(2,4-dimethylpentadienyl)(ethylcyclopentadienyl)ruthenium adsorbed on bare θ-TaN(0001), ending in Ta, associative (non-dissociative) adsorption at 1.12 nm⁻² / rev-vdW-DF2 (remark: the same calculation in r2SCAN+rVV10 missed its lab check; partly dissociated, with a bond stretched by over 18%; the surface is metastable, as it has a lower form; at best metastable, as a reacted form is lower in r2SCAN+rVV10) / adsorption energy (negative if bound) -4.87 eV